r²SCAN run on YSc2AlO6 in Cmc21 finished: formation energy per atom = -3.67 eV atom⁻¹
r²SCAN run on AgZn2BSe4 in I-42m finished: formation energy per atom = -0.49 eV atom⁻¹
r²SCAN run on Ta4AgSe2 in I4/mmm finished: formation energy per atom = -0.30 eV atom⁻¹
r²SCAN run on Hf3N2 in Immm finished: formation energy per atom = -1.54 eV atom⁻¹
r2SCAN+U run on GdRhTiO5 in Pbam finished: formation energy per atom = -2.80 eV atom⁻¹
r²SCAN run on Ta5W17GeSb in P4mm finished: formation energy per atom = 0.05 eV atom⁻¹
r²SCAN run on AgPSe in Pnma finished: formation energy per atom = -0.08 eV atom⁻¹
HSE06 run on TiSn2O6 in Pnn2 finished: formation energy per atom = -2.17 eV atom⁻¹
HSE06+D3 run on ordered Y2Te1.5S1.5 in R3m finished: formation energy per atom = -1.92 eV atom⁻¹
r²SCAN run on rubidium fluoride in P63/mmc finished: formation energy per atom = -2.83 eV atom⁻¹; vs measured: RbF (Fm-3m): formation enthalpy -553.1 kJ/mol (298 K)
PBEsol run on BaPd in P63/mmc finished: formation energy per atom = -0.53 eV atom⁻¹
r²SCAN run on Co3Cu6Ag2Au2Al6 in I4/mmm finished: formation energy per atom = -0.29 eV atom⁻¹